{"formula": "Au3VSe4", "sg": "P-43m", "xc": "r2SCAN+rVV10", "shear modulus [GPa]": 14.3, "Young's modulus [GPa]": 37.9, "Poisson ratio": 0.32, "density [g/cm³]": 7.54, "hydrostatic bulk modulus [GPa]": 35.6, "universal anisotropy index": 0.36}
{"formula": "Ti4WCo5", "sg": "P4/mmm", "xc": "DFT (r2SCAN)", "magnetisation [T]": 0.54, "spin polarisation at Fermi level [%]": 58}
{"formula": "LaRuPtGe₂", "sg": "No. 129", "xc": "DFT (r2SCAN)", "unscreened plasma energy of free electrons [eV]": 3.71, "least unscreened plasma energy over polarisations [eV]": 2.61, "lowest plasmon [eV]": 13.70, "plasmonic quality −ε1/ε2 at 633 nm": 0.02, "sunlight absorbed by an opaque piece [%]": 45, "daylight through a 10 nm film [%]": 28}
{"formula": "Y₄Pd₂Zn₅", "sg": "No. 10", "xc": "DFT (r2SCAN)", "mean Bader charge (Y) [e]": 1.60, "mean Bader charge (Pd) [e]": -1.39, "mean Bader charge (Zn) [e]": -0.72}